Calculated properties

PBEsol predicts that the (010) surface plane of ScBi₃Se₆ [P2₁/m] (4.0 Å thin film) has a mean nearest-neighbor separation of 2.660 angstrom, a z_max − z_min of the slab's atomic positions of 3.538 angstrom and a shortest interatomic distance of 2.584 angstrom. HSE06 gives the (101̄0) surface plane of LuAgTe₂ [P3̄m1] (11.1 Å thin film) a mean nearest-neighbor separation of 2.984 angstrom, a z_max − z_min of the slab's atomic positions of 9.966 angstrom and a shortest interatomic distance of 2.943 angstrom.